pristine Cu(111), C atom (bonded to N and 3 C; one of 2 alike) of intact adsorbed SiH2(NHtBu)2, surface coverage 0.67 nm⁻² / r2SCAN+rVV10 / bond length C-N: 1.48 Å / bond length C-C: 1.53 Å / height above the adsorbate-free surface's top heavy atom: 4.1 Å
ferroelectric orthorhombic HfO2, nitrogen–carbon defect pair (NO–CO), net charge +1, oxygen site of coordination number 4, defect symmetry C1 / PBEsol at r2SCAN's lattice / bond length C-N (at the defect): 1.331 Å